DFT results

With ωB97M-V/SMD//B3LYP-D4 with 12 explicit outer waters and a learned potential's vibrations, we obtain for the aqueous conversion of [YF3(H2O)4] (capped trigonal prismatic, singlet) to [YF3(H2O)5] (dodecahedral, singlet) (balanced by liquid water) (remark: not checked against measurements; unsure by about 10 kJ/mol) a ΔG⦵ at 25 °C of 0.0 kJ/mol.
Calculations on rutile TiO2 with 1 Al for Ti and 1 F for O in 8 formula units (lowest arrangement found, (110) film at -2% biaxial strain, space group Cm, the ideal rutile cell's axes a ≤ b) with PBEsol on r2SCAN+rVV10 geometries (remark: this method missed its lab check) yield a high-frequency dielectric constant along a of 6.14, a clamped-ion permittivity along the b axis of 6.14 and an optical permittivity ε_∞ along c of 7.15.
Calculations on the gas-phase dissociative ionization e⁻ + ZnCl2(AsH3) → ZnCl2⁺ + AsH3 + 2 e⁻ with r2SCAN-D4//ωB97X-D3(BJ) (remark: not checked against measurements) yield a thermochemical reaction threshold ΔE(0 K) of 11.58 eV.
Calculations on the reaction Ru(dmbd)(CO)3 → Ru(dmbd)(CO)2* + CO* (Ru(dmbd)(CO)3 = tricarbonyl(2,3-dimethylbutadiene)ruthenium) at a full inhibitor layer of butylphosphonic acid (bound by BuPO3H2 → PC4H10O3* + ½ H2; 5.6 per nm²), less one molecule per cell, on bare TiN(100) slab (1.78 nm² cell) with optB88-vdW//r2SCAN+rVV10 (remark: not checked against measurements; from a constrained structure, not a true saddle; its electronic state is in doubt) yield a ΔE‡ (from the adsorbed state) of 4.60 eV.
With a collision-limit estimate on ωB97M-V//PBE0-D3(BJ), we obtain for the gas-phase reaction InMe2(CH2Ph) → InMe2 + CH2Ph (remark: not checked against measurements) a common logarithm of an upper bound on the high-pressure-limit rate constant in s⁻¹ at 200 °C of -5.0, a common logarithm of an upper bound on the high-pressure-limit rate constant in s⁻¹ at 300 °C of -0.7 and a common logarithm of an upper bound on the high-pressure-limit rate constant in s⁻¹ at 400 °C of 2.4.
Calculations on the reaction HfCpCl3 → C5H4Cl3Hf* + H* (by C-H scission; HfCpCl3 = trichloro(cyclopentadienyl)hafnium) on clean W(110) surface (1.13 nm² cell) with RPBE//r2SCAN+rVV10 (remark: not checked against measurements) yield an adsorbed-product state energy with respect to the isolated reactants of -1.06 eV.
Calculations on the Σ9 (221)[1-10] symmetric tilt grain boundary in CsCl-type NiAl (pulled along its normal at 0 K with the lateral lattice held, 56-site bicrystal 4.0 Å across at its narrowest with boundaries 14 Å apart, 450 eV cutoff, strain counted from the clean bicrystal's length, tension positive) with RPBE (remark: a lower structure of the boundary may exist; not fully relaxed) yield a normal component of stress at 21.75% extension of 12.8 GPa, a normal component of stress at 22.5% extension of 12.8 GPa and a normal component of stress at 24% extension of 12.1 GPa.
With DFT (LDA), we obtain for ZrO2:Ca (Pca2₁, 3.12% cation-site substitution, 1.56% of O sites vacant for charge balance) ((111) film at -1% biaxial strain, one quasi-random Zr31CaO63 cell, uniform polarization reversal with the polar and spacer layers swapping roles) (remark: not checked against measurements) a polarization switching barrier of 41.5 meV per formula unit, a relative energy of the reversed state (initial state = 0, dopants not redistributed) of 25.3 meV per formula unit and a P_s = ΔP/2 along the c axis of 53.2 μC/cm2.
With r2SCAN+rVV10, we obtain for the reaction SiH3Cl(g) → SiH3* + Cl* (dissociative adsorption) at the two atoms of one dimer (bare Si and bare Si) on otherwise H-covered Si(001)-2×1 (2.36 nm² cell) a d(Si–Si) at the TS (bond formed) of 3.01 Å, a R(Cl-Si) in the transition-state geometry, new bond of 2.34 Å, a TS bond length of the Si–Cl bond that is cleaved of 2.22 Å and a lower bound on ν‡ (imaginary mode, absolute value) of 134 cm⁻¹.
With rev-vdW-DF2, we obtain for Fe_W with an adjacent S vacancy in freestanding single-layer 2H-WS2 (remark: a lower bound, as the guest's own compounds aren't counted; not checked against measurements) a neutral dopant formation energy in W-rich conditions with bcc Fe as the dopant reference of 3.16 eV and a neutral dopant formation energy in S-rich conditions with bcc Fe as the dopant reference of 1.92 eV.
With r2SCAN+rVV10//rev-vdW-DF2, we obtain for detachment of CH3C(O)CC(CH3)O from the Ir adatom of Ir(CH3C(O)CC(CH3)O)* on Ir(211), with CH3C(O)CC(CH3)O remaining on the surface (remark: the same calculation in rev-vdW-DF2 missed its lab check; no saddle, and the path may rise further) an E_a along the proposed path (from the adsorbed reactant) of 0.63 eV.
Calculations on the dissociation of adsorbed BF into adsorbed B and F on Rh(211) with rev-vdW-DF2 (remark: not checked against measurements) yield a reaction energy at infinite separation of the adsorbed species of 0.82 eV.
Calculations on the reaction RuO3* → RuO2* + O* on Ru(10-11) with harmonic transition-state theory on RPBE//rev-vdW-DF2 yield a decadic logarithm of the forward rate coefficient in s⁻¹ at 200 °C of 13.0, a decadic logarithm of the forward rate coefficient in s⁻¹ at 300 °C of 13.1, a decadic logarithm of the forward rate coefficient in s⁻¹ at 400 °C of 13.1, a log10 of the reverse rate constant in s⁻¹ at 300 °C, per site at unit coverages of 1.4 and a log10 of the reactive uptake coefficient per gas-surface collision at T = 300 °C of 0.0.
With DFT (r2SCAN), we obtain for interstitial F at the threading mixed (a+c) dislocation in GaN (space group P6_3mc) (Burgers vector 1/3⟨11-23⟩, line along [0001], glide plane (1-100), lowest core structure found, one defect per 10.4 Å of line) (remark: this method missed its lab check in Si; the core shifts or is rebuilt, so it depends on the defects' spacing; may not be converged with the cell's size) a dislocation binding energy with the Fermi level at the middle of the band gap, positive if attractive, defect charge -1 in the bulk and 0 at the dislocation core of 3.16 eV, a defect–dislocation interaction energy at defect charge q = +2, with attraction counted as positive of 5.10 eV, a defect–dislocation interaction energy at defect charge q = +1, with attraction counted as positive of 4.99 eV, a defect–dislocation interaction energy at defect charge q = 0, with attraction counted as positive of 4.20 eV and a defect–dislocation interaction energy at defect charge q = -1, with attraction counted as positive of 3.06 eV.
Calculations on CHCHCH* → C2H2* + CH* on Al/Ir-terminated IrAl(110) with r2SCAN+rVV10//rev-vdW-DF2 (remark: not checked against measurements) yield a reaction energy at infinite separation of the adsorbed species of 0.02 eV.
Calculations on NO adsorbed on Ni-terminated δ-Ni2Si(100) (axes b < a < c) with rev-vdW-DF2 yield a ZPE change on adsorption of 0.07 eV, an adsorbate net charge from Bader charge analysis of -0.23 e, an adsorption-induced work function shift Δφ for a surface area of 1.05 nm² per adsorbate of -0.09 eV and a highest adsorbate normal-mode frequency (harmonic approximation) of 1815 cm⁻¹.